| Crystal | Symmetry | Theory | B_0 [GPa] |
|---|---|---|---|
| Zn2Dy | Imma | DFT-r2SCAN | 74 |
| Ti8PdZn3 | P4/mmm | DFT-r2SCAN | 128 |
| RhCaAsO6 | P-31c | DFT-r2SCAN | 122 |
| Pt2La5As | I4/mcm | DFT-r2SCAN | 57 |
| Zn8VHf3 | R3m | DFT-r2SCAN | 123 |
| Cu2ZnGeTeS3 | Cm | DFT-r2SCAN | 73 |
| CsYSe2O6 | Pa-3 | DFT-r2SCAN | 37 |
| GaV4Ge | P4/mmm | DFT-r2SCAN | 132 |
| Ba4P2O | I4/mmm | r2SCAN+rVV10 | 47 |
| La2Ni4CuGe3 | P-4m2 | DFT-r2SCAN | 121 |
| Cu5(NH3)4(CN)6 | P21/c | r2SCAN+rVV10 | 32 |
| Ni13Dy4C4 | Cmmm | DFT-r2SCAN | 174 |
| YBi2Cu2O4Te2 | I4/mmm | r2SCAN+rVV10 | 72 |
| La4SnSbO | Cmcm | r2SCAN+rVV10 | 61 |
| Ga4Zn3CuCa2 | P-4m2 | DFT-r2SCAN | 67 |
| Mn2AgGeTe4 | I-42m | r2SCAN+rVV10 | 42 |